Calculated properties

Calculations on Hf2TaIn (P4/mmm) with r2SCAN yield a mean atoms-in-molecules (AIM) basin volume for Hf of 17.4 Å³, a mean atoms-in-molecules (AIM) basin volume for Ta of 23.1 Å³ and a mean atoms-in-molecules (AIM) basin volume for In of 25.4 Å³.
With r2SCAN, we obtain for CeFe4B4 (P42/n) a theoretical density of 7.10 g/cm³.
With r²SCAN+rVV10, we obtain for Ca2SnAs2 (P4/mbm) a number of electrons in occupied 5s states per Sn atom of 1.6, an occupied Sn 5s band centre relative to EF of -6.81 eV, a number of electrons in occupied 5p states per Sn atom of 2.6, a number of electrons in occupied 4s states per As atom of 1.8, an occupied As 4s band centre relative to EF of -10.26 eV and a number of electrons in occupied 4p states per As atom of 4.3.
Calculations on TmTl3 (Pm-3m) with r2SCAN yield a G of 15.3 GPa, an elastic modulus (E) of 42.1 GPa, a lateral contraction ratio ν of 0.37, a theoretical density of 12.5 g/cm³, a bulk modulus of elasticity of 55.7 GPa and a universal anisotropy factor AU of 0.50.
With r2SCAN, we obtain for CoPdSe4 (P21/c) a density of states at the Fermi level of 0.46 per eV per atom.
Calculations on SrAu4Al8Si (I4/mmm) with r2SCAN yield an average Sr Bader charge of 1.38 e, an average Au Bader charge of -3.45 e, an average Al Bader charge of 1.80 e and an average Si Bader charge of -1.96 e.
With r2SCAN, we obtain for Y2Fe2Si2B (C2/m) a nearest-neighbour Fe–B distance of 1.87 Å, a nearest-neighbour Fe–Si distance of 2.28 Å and a nearest-neighbour Y–B distance of 2.63 Å.
With r²SCAN+U, we obtain for SrCr(PO4)2 (P-1) a calculated electronic band gap of 0.56 eV.
Calculations on Sc9HfIn2 (P4/mmm) with r2SCAN yield a number of interstitial electrons per formula unit of 0.28.
With r2SCAN, we obtain for RbPmF4 (Pnma) a VB1–VB2 splitting of 0.00 eV.
Calculations on Sc4PdCu2Al (R-3m) with r2SCAN yield an absorption cross section per unit volume of a small sphere in water from 400 to 700 nm of 22 μm²/μm³ and an absorption cross section per unit volume of a small sphere in water from 700 to 1350 nm of 8.2 μm²/μm³.
With r²SCAN+U+rVV10, we obtain for C8H14CoO12 (P-1) a mean atoms-in-molecules (AIM) basin volume for Co of 9.3 Å³, a mean atoms-in-molecules (AIM) basin volume for H of 2.9 Å³, a mean atoms-in-molecules (AIM) basin volume for C of 7.8 Å³ and a mean atoms-in-molecules (AIM) basin volume for O of 15.5 Å³.